Simulation summary

Task: estimate the r²SCAN result for orthorhombic Mo3O12Y2 (No. 60) (temperature: 300, carriers: electrons, doping: 19).
Answer: mobility of electrons at 300 K by AMSET along the second-best axis 7 cm²/(V s), share of polar phonons in the pure crystal's scattering of electrons at 300 K 99 %, rate at which polar phonons scatter electrons in the pure crystal at 300 K 176.8 per ps, mobility with 10¹⁹ electrons per cm³ at 300 K by AMSET 6 cm²/(V s), conductivity with 10¹⁹ electrons per cm³ at 300 K by AMSET 10 S/cm and peak power factor with electrons at 300 K by AMSET along the best axis 7.9 μW/(cm K²)

Q: What does r²SCAN give for the (001) surface of Ta2Se (P4/nmm)?
A: The work function is 3.72 eV.

Q: What does r²SCAN give for strontium cadmium oxide (Sr4CdO5) (No. 87)?
A: The shear modulus is 54 GPa and the Young's modulus is 137 GPa.

Task: estimate the HSE06+D3 result for SbAs7Te8Se4 (R3m) (no spin).
Answer: density 6.54 g/cm³

Q: What does r²SCAN give for a (130)-oriented surface of delta-Ga3Ni5 (non-spin-polarized)?
A: The work function is 4.39 eV.

Q: What does r²SCAN give for a (010)-oriented surface of Ba15CdO48Ti4Zr12 (No. 8)?
A: The surface energy is 1.72 J/m².

Task: estimate the r²SCAN result for intermetallic La2Cu9In3 (No. 58).
Answer: density 8.37 g/cm³, energy above competing phases 22 meV/atom, cohesive energy 3.82 eV/atom and states at Fermi level 0.34 per eV per atom

Q: What does RPBE give for a (010)-oriented surface of intermetallic La2Co3 (No. 64)?
A: The adsorption energy of H by RPBE is -0.51 eV, the adsorption energy of OH by RPBE is -1.88 eV and the adsorption energy of H less that of OH by RPBE is 1.37 eV.

Task: estimate the r²SCAN result for AsSSc3 (No. 62).
Answer: volume 19.1 Å³ per atom

Task: estimate the r2SCAN, with faces that a learned potential relaxed and DFT didn't result for barium iridium oxide (BaIrO5) (No. 2).
Answer: formation energy of a 5 nm particle, from slabs that a learned potential relaxed and DFT didn't -1.249 eV per atom

Q: What does r2SCAN+U give for interstitial Mg in CaFeO2 (P-421m)?
A: The voltage for one added Mg atom is -1.64 V, the volume that one added Mg atom takes up is 26.1 Å³ and the change of the cell's net moment with one Mg atom added is 2 μB.

Q: What does r²SCAN give for intermetallic Hf5Ga4 (No. 62)?
A: The bulk modulus is 129 GPa.

Task: estimate the r²SCAN result for titanium vanadium carbide (Ti2VC3) (No. 164).
Answer: shear modulus 211 GPa and Young's modulus 507 GPa

Task: estimate the r2SCAN+rVV10 result for Ag8GeS8Sn3Te4 (No. 42) (non-spin-polarized).
Answer: density 5.43 g/cm³ and cohesive energy 3.33 eV/atom

Q: What does r2SCANh give for magnesium cadmium zinc oxide (Mg14CdZnO16) (No. 123)?
A: The net moment is 0.00 μB per atom.

Task: estimate the DD-RSH-CAM with spin-orbit coupling result for barium silver tin sulfide (BaAg2SnS4) (No. 23).
Answer: calculated band gap 1.83 eV
In experiments on BaAg2SnS4 (I222), the band gap is 1.77 eV (orthorhombic, single crystal).

Task: estimate the an estimate of Ce³⁺'s light (r2SCAN+U ΔSCF and a learned potential's force constants) result for rubidium gadolinium bromide (Rb3GdBr6) (No. 15).
Answer: estimated Stokes shift of Ce³⁺ 0.14 eV and estimated width of each of Ce³⁺'s two emission bands at 300 K 142 meV

Task: estimate the r²SCAN result for the (221) surface of HfZn (Pm-3m).
Answer: surface energy 2.08 J/m²

Task: estimate the HSEsol result for Cd2Mg2Se3Te (No. 5).
Answer: calculated band gap 2.29 eV

Q: What does r2SCAN+rVV10, without spin-orbit coupling, averaged at 300 K, over all directions give for CaGeSe2 (No. 166)?
A: The mean hole mass is 0.51 mₑ.

Q: What does r²SCAN give for Li5Tl2 (R-3m)?
A: The shear modulus is 17 GPa and the Young's modulus is 41 GPa.

Q: What does r²SCAN give for a (151)-oriented surface of intermetallic Y2NiIn2Sn4 (No. 65) (non-spin-polarized)?
A: The surface energy is 0.92 J/m².

Q: What does r²SCAN give for iridium zinc silicide (Ir4Zn3Si) (No. 139)?
A: The volume is 13.3 Å³ per atom.

Task: estimate the r2SCAN+rVV10 result for K3GdBr6 (C2).
Answer: bulk modulus 9 GPa

Q: What does GGA-PBEsol give for intermetallic TaMo5 (No. 12)?
A: The bulk modulus is 270 GPa.

Q: What does r²SCAN give for actinium niobium oxide (AcNb4O6) (No. 123)?
A: The shear modulus is 121 GPa and the Young's modulus is 307 GPa.

Q: What does r²SCAN give for a (10-10)-oriented surface of sodium rhodium boride (NaRh6B4) (No. 191) (remark: on the NaRh2 side of (10−10), next to Rh)?
A: The barrier to splitting gaseous CH4 in r2SCAN is 0.106 eV, the barrier to splitting adsorbed CH4 in r2SCAN is 0.40 eV, the transition-state energy for splitting CH4 in r2SCAN is 0.11 eV and the energy of CH4's fragments side by side in r2SCAN is -0.76 eV.

Q: What does r2SCAN+U give for LiMn4O8 (P212121)?
A: The net moment is 0.00 μB per atom.

Task: estimate the HSE06 result for strontium zinc tin oxide (Sr15ZnSn16O48) (No. 121).
Answer: net moment 0.00 μB per atom

Task: estimate the r²SCAN result for intermetallic Pt2Ag (No. 62).
Answer: net moment 0.00 μB per atom

Task: estimate the RPBE result for a (001)-oriented surface of praseodymium nickel boride (Pr2Ni5B4) (No. 12).
Answer: adsorption energy of H by RPBE -0.70 eV

Q: What does r²SCAN give for AsC3Hf4 (No. 194)?
A: The bulk modulus is 209 GPa.